ordered In0.25Ga0.75As (space group No. 38), neutral Ga vacancy (site 2 of 2), 32-atom cell, μi = μi(pure element)
functional: GGA-PBEsol
formation enthalpy: 3.20 eV